Computed values

Within r²SCAN, an In atom (bonded to 6 O; to 5 O without the defect; 3.16 Å from the defect) at interstitial H (charge -1; as H on metal; nearest metals In at 1.8 Å, Ga at 2.4 Å, In at 2.6 Å, In at 3.2 Å and Zn at 3.4 Å) in amorphous In-Ga-Zn oxide (In:Ga:Zn = 2:1:1) (remark: such values missed their lab check, which had only other elements; a learned potential made the glass; usually not the lowest form at this charge; includes a lasting rearrangement of the glass) is found to have a ¹¹⁵In quadrupolar coupling constant C_Q of -144 MHz and an electric field gradient asymmetry parameter of 0.62. Within r²SCAN+rVV10, the perovskite compound SrSnO3 ((001) epitaxial film at a biaxial misfit strain of -3%, I4/mcm phase) (remark: not checked against measurements) is found to have an effective number of nearest neighbors around Sn of 5.9, a greatest distance of any Sn atom from its ideal site of 0.00 Å and a greatest distance of any O atom from its ideal site of 0.47 Å.